Computed values

According to r²SCAN, CsMn2P2 (space group I4/mmm) (+1.6% biaxial strain in the (001) plane) has a magnetic moment of 0.82 μB per atom.
At the GGA-PBEsol level, Ga4Al2N3P3 (space group P3m1) (-1% (0001) biaxial strain) shows a lattice parameter a of 3.445 Å, a cell length c of 17.40 Å, a theoretical density of 4.343 g/cm3, an average nearest-neighbour interatomic distance of 2.057 Å, a minimum distance from Al to its nearest neighbors of 1.889 Å and a longest center-to-vertex distance in the Al coordination polyhedron of 2.047 Å.
According to PW91, hafnium mononitride (HfN) (space group P63/mmc) (+2.4% strain applied along the [0001] axis) has an average DOS within approximately ±0.2 eV of the Fermi level of 0.281 states/eV per atom.
According to r²SCAN, ScCdInO4 (space group Imma) ([100] axis strained by +3%, remaining dimensions unchanged) has a m_e* of 0.27 m_e.
According to revPBE, InAlO3 (space group R-3c) has a formation enthalpy of -1.99 eV per atom.
According to PBE+D3(BJ), ordered W0.5Mo0.5Se2 (space group P-6m2) has a formation enthalpy of -0.62 eV per atom.
At the LDA level, a 2D sheet of HfSSe (both in-plane lattice constants changed by +0.5%) (remark: without LO-TO splitting) shows a highest Γ-point phonon frequency of 311 1/cm.
According to r2SCANh, CuAu-ordered In0.5Ga0.5Sb (space group P-4m2) has a theoretical direct band gap of 0.535 eV. When In0.5Ga0.5Sb (alloy, F-43m) is measured, the band gap is 0.43 eV.
At the MS2 level, InVP2I2 (space group P-6m2) (-0.5% (0001) biaxial strain) shows a theoretical bandgap of 0.00 eV.
According to LDA, Cu3Au-type Ni3Pt has a mean atomic volume of 11.3 Å³/atom.
At the SCAN level, MoReSSe3 (space group P3m1) (remark: doubtful: it includes the strain energy of another functional's geometry) shows a formation enthalpy of -0.40 eV per atom.
At the GGA-PBE level, Zr2CO (space group R-3m) shows an average DOS within approximately ±0.2 eV of the Fermi level of 0.300 states/eV per atom and a Fermi velocity averaged over the Fermi surface of 6.385 10⁵ m/s.
According to PET-OMat-S (machine-learned potential), TaW2Ge3Si3 (space group I4mm) (remark: without LO-TO splitting) has a highest Γ-point phonon frequency of 394 1/cm.
According to PET-OMat-S (machine-learned potential), ordered AgInI0.5Cl0.5Br (space group P4mm) has a formation enthalpy of -0.58 eV per atom.
According to HSE06@PBE, CsTaS3 (space group P63mc) (+1% biaxial strain in the (0001) plane) has a theoretical bandgap of 1.32 eV.
At the Stillinger-Weber (force field) level, ordered Cd0.5Zn0.5S0.75Se0.25 (space group P3m1) shows a c44 of 33.15 GPa, a Hill-averaged Poisson ratio of 0.287, a polycrystalline longitudinal sound velocity of 5.049 km s⁻¹, a transverse sound velocity v_t of the polycrystalline aggregate of 2.757 km s⁻¹ and a Debye characteristic temperature from elastic data of 322.6 K.